Simulation summary

Task: estimate the r2SCAN ΔSCF on HSE06 geometries result for an added F atom (bonded to 1 Si at 1.67 Å; 0.6 Å into the amorphous SiO2 from the interface) at a regular Si-Si bond with added F (charge -1; 0.3 Å into the amorphous SiO2 from the interface) in a stack of SiO2 on Si(001) (remark: atoms' shifts narrowly missed their lab check; one small model of the interface; the passivant doesn't stay bonded at the defect).
Answer: Si-VBM-referenced F 1s binding energy Eb with single-line calibration to experiment 683.78 eV